LAK on r2SCAN geometries gives a hydroxyl's H at interstitial H (charge +1) in a-In-Ga-O (cation ratio In:Ga = 1:2) (remark: such values missed their lab check, which had only other elements; a learned potential made the glass; some sites aren't minima in HSE06; some sites include a lasting rearrangement of the glass) a size of the quadrupole coupling C_Q of ²H (mean over the 10 sites where its O is bonded to 1 In and 1 Ga) of 0.240 MHz and a size of the quadrupole coupling C_Q of ²H (mean over the 4 sites where its O is bonded to 1 In and 2 Ga) of 0.216 MHz. HSE06 on r2SCAN geometries predicts that a hydroxyl's H at interstitial H (charge +1) in amorphous InGaZnO4 of low density (5.53 g/cm³) (remark: such values missed their lab check, which had only other elements; a learned potential made the glass; some sites aren't minima in HSE06; some sites include a lasting rearrangement of the glass) has a size of the quadrupole coupling C_Q of ²H (mean over 37 sites) of 0.254 MHz, a size of the quadrupole coupling C_Q of ²H (lowest of 37 sites) of 0.125 MHz, a size of the quadrupole coupling C_Q of ²H (highest of 37 sites) of 0.310 MHz, a scatter (1σ) of the size of the quadrupole coupling C_Q of ²H (over 37 sites) of 0.047 MHz, a size of the quadrupole coupling C_Q of ²H (mean over the 7 sites where its O is bonded to 1 Ga and 2 Zn) of 0.260 MHz and a size of the quadrupole coupling C_Q of ²H (mean over the 6 sites where its O is bonded to 2 In) of 0.271 MHz.